Calculated properties

ordered CuTe₀.₅S₀.₅ (P4̄m2)
functional: r2SCAN
volumetric mass density: 5.77 g cm⁻³
E_hull (compound itself excluded from the hull): 1 meV atom⁻¹
cohesive energy of the solid: 3.44 eV/atom
density of states at the Fermi energy: 0.57 per eV per atom

Ta₃O₇F (Cmmm)
functional: r2SCAN
volumetric mass density: 8.36 g cm⁻³
E_hull (compound itself excluded from the hull): 62 meV atom⁻¹
cohesive energy of the solid: 7.16 eV/atom

Hf2BeSi (P21/m)
functional: r2SCAN
volumetric mass density: 10.08 g cm⁻³
E_hull (compound itself excluded from the hull): -7 meV atom⁻¹
cohesive energy of the solid: 5.95 eV/atom
density of states at the Fermi energy: 0.48 per eV per atom

CuLiGe (P4/nmm)
functional: r2SCAN
volumetric mass density: 5.01 g cm⁻³
E_hull (compound itself excluded from the hull): 103 meV atom⁻¹
cohesive energy of the solid: 3.26 eV/atom
density of states at the Fermi energy: 0.41 per eV per atom

GaTeCl (Pnnm)
functional: r2SCAN+rVV10
volumetric mass density: 4.49 g cm⁻³
E_hull (compound itself excluded from the hull): -52 meV atom⁻¹
cohesive energy of the solid: 3.16 eV/atom
experiment: GaTeCl (phase not stated): density 4.17 g/cm³

SnLiS₂ (R3̄m)
functional: r2SCAN+rVV10
volumetric mass density: 4.12 g cm⁻³
E_hull (compound itself excluded from the hull): 86 meV atom⁻¹
cohesive energy of the solid: 3.66 eV/atom
density of states at the Fermi energy: 0.34 per eV per atom

UThC₂ (R3̄m)
functional: r2SCAN
volumetric mass density: 12.15 g cm⁻³
E_hull (compound itself excluded from the hull): -17 meV atom⁻¹
cohesive energy of the solid: 7.02 eV/atom
density of states at the Fermi energy: 0.46 per eV per atom

SnPb₂SrTe₄ (P4/mmm)
functional: r2SCAN
volumetric mass density: 6.69 g cm⁻³
E_hull (compound itself excluded from the hull): 17 meV atom⁻¹
cohesive energy of the solid: 3.28 eV/atom

CaMn3V4O12 (C2/m)
functional: r2SCAN+U
volumetric mass density: 4.91 g cm⁻³
E_hull (compound itself excluded from the hull): 25 meV atom⁻¹
density of states at the Fermi energy: 0.05 per eV per atom

NaCs₂Sb (Fm3̄m)
functional: r2SCAN+rVV10
volumetric mass density: 3.74 g cm⁻³
E_hull (compound itself excluded from the hull): 274 meV atom⁻¹
cohesive energy of the solid: 1.67 eV/atom

Sr2NiWO6 (I4/m)
functional: r2SCAN
volumetric mass density: 6.99 g cm⁻³
E_hull (compound itself excluded from the hull): -35 meV atom⁻¹
experiment: Sr2NiWO6 (tetragonal double perovskite, I4/m): density 6.97 g/cm³ (powder, nanostructure, 292 K, X-ray density, nanocrystalline, 49 nm crystallites, XRD Rietveld refinement)

GaZr₂ (I4/mcm)
functional: r2SCAN
volumetric mass density: 6.86 g cm⁻³
E_hull (compound itself excluded from the hull): -13 meV atom⁻¹
cohesive energy of the solid: 5.26 eV/atom
density of states at the Fermi energy: 0.84 per eV per atom

CdDyCsSe₃ (Cmcm)
functional: r2SCAN+rVV10
volumetric mass density: 5.76 g cm⁻³
E_hull (compound itself excluded from the hull): -6 meV atom⁻¹
experiment: density 5.755 g/cm³ (orthorhombic, 153 K, X-ray density)

Au₃K₂RbP₂ (R3̄m)
functional: r2SCAN+rVV10
volumetric mass density: 6.42 g cm⁻³
E_hull (compound itself excluded from the hull): -13 meV atom⁻¹
cohesive energy of the solid: 3.21 eV/atom

MoNb₂O₆ (P2/c)
functional: r2SCAN+U
volumetric mass density: 5.84 g cm⁻³
E_hull (compound itself excluded from the hull): 72 meV atom⁻¹

ZnC₂O₄ (P2₁/c)
functional: r2SCAN+rVV10
volumetric mass density: 3.62 g cm⁻³
E_hull (compound itself excluded from the hull): 85 meV atom⁻¹
cohesive energy of the solid: 5.44 eV/atom